Calculated properties

According to DFT-HSE06, the (110) surface of PdPtCa2 (Fm-3m, cubic) (film thickness 9.7 Å) has a calculated energy band gap of 0.00 eV.
According to DFT-r2SCAN, CoPtNi4 (Cmmm) has a bulk modulus B0 of 219 GPa.
At the DFT-PBEsol level, Sn3Ga2Zn3N8 (P-4, tetragonal) shows a C33 of 209.5 GPa, a C44 of 106.1 GPa and a Hill-averaged Poisson ratio of 0.299.
According to r2SCAN+D3(BJ), a sheet of CaMgP2Se6 (R3) (4 layers) has a VBM depth below vacuum of 6.49 eV.
According to r2SCAN+rVV10, W_Bi in Bi2InCu2Se2O4 (I4/mmm, tetragonal) (site fraction 1/8) has a substitution energy E_sub of -0.15 eV.
According to HSE12, Ti8Ge4AlSnPb2 (C2/m, monoclinic) (remark: doubtful: it relaxed to a cell whose proportions differ from the given one's by over 8%) has an electronic DOS in a window of about ±0.4 eV centered on the Fermi energy of 0.323 states/eV per atom and a mixing energy relative to Ti4Ge2SnPb and Ti4Ge2AlPb in the P2/m structure of 3.939 meV per atom.
According to DFT-HSE06, Pt4Ni3Co (P1, triclinic) (remark: doubtful: it includes the strain energy of another functional's geometry) has a mixing energy relative to NiPt and CoPt in the C2/m structure of -17.37 meV per atom.
At the r2SCAN+SOC level, a neutral Te vacancy (next to 3 Sn) in a sheet of SnZnTe2 (36-atom cell, from the pure elements) (remark: doubtful: it includes the strain energy of another functional's geometry) shows a formation energy E_f of 2.04 eV.
According to DFT-r2SCAN, the (010) surface of Au4Pd3 (Immm, orthorhombic) (film thickness 3.9 Å) has a ⟨dNN⟩ of 2.782 Å, a geometric slab thickness excluding atomic radii of 2.078 Å and a shortest nearest-neighbor distance of 2.777 Å.
At the r2SCAN+D3(BJ)-ATM level, neutral Zn_Pt (8-fold site) in InZn4Pt3La2 (P-4m2, tetragonal) (30-site supercell, all Δμ = 0 relative to the elemental phases) (remark: doubtful: it includes the strain energy of another functional's geometry) shows a formation energy E_f of 1.00 eV.
According to GLLB-SC, GaYSe2 (R-3m, rhombohedral) has a calculated direct band gap of 2.230 eV.
At the GAM level, the (010) surface of Cs2Pb2STe2 (C2/m) (10.5 Å film) shows an electron affinity of 2.15 eV.